Simulation summary

Formula  Space group  Case  Method  Ionization energy [eV]
(0 1 0) orthorhombic ordered Sn0.5Si0.5O2 surface  Cmmm  12.8 Å film  LDA  7.58